Computed values

Crystal	Space group	Theory	Remark	Theoretical band gap [eV]
La2NiPdAs2	P-6m2, #187	DFT-HSE06	-	0.00
C6HCl6N	Pbcm, #57	DFT-HSE06	-	4.32
CsRbMgF4	I4mm, #107	DFT-HSE06	-	8.23
AlMoO4	Cmmm, #65	DFT-HSE06	-	1.93
Li3SmDy2Se6	C2/m, #12	DFT-r2SCAN	4f levels left out	1.90
RaPbSe2	Pmm2, #25	DFT-HSE06	-	1.63
AuAsO4	I-4, #82	DFT-HSE06	-	3.73
CmPSe4	P-1, #2	r2SCAN+rVV10	-	1.50
CaCrF5	C2/c, #15	DFT-HSE06	-	5.18
FePdTe4	P2/m	DFT-HSE06	-	0.00
Cd2PtPuO6	C2/m	r2SCAN+U	-	0.00
ZnMnTa2O8	C2, #5	r2SCAN+U	-	1.91
Nb2FeNiSn2	I-42d	DFT-HSE06	-	0.66
C9H12N2O3S	P-1, #2	r2SCAN+rVV10	-	3.09
K3CaHg2F9	P-3m1, #164	DFT-HSE06	-	3.96
Y2CuZn2	Immm, #71	DFT-r2SCAN	-	0.00
Na2MnInS4	P2/m, #10	DFT-HSE06	-	0.00
Mo3Te4Se2	P3m1, #156	DFT-HSE06	-	0.61
Cs3Na2I3Cl2	I4/mmm	DFT-HSE06	-	4.75
Rb3U2PuO9	P-3m1, #164	DFT-HSE06	-	1.31
LiPuBi	P6_3/mmc, #194	DFT-HSE06	-	0.00
LaScMgGe2	I-4m2, #119	DFT-r2SCAN	-	0.00
MgAu5As	P4/mmm, #123	DFT-HSE06	-	0.00
CaVO3	P-1, #2	DFT-HSE06	-	1.60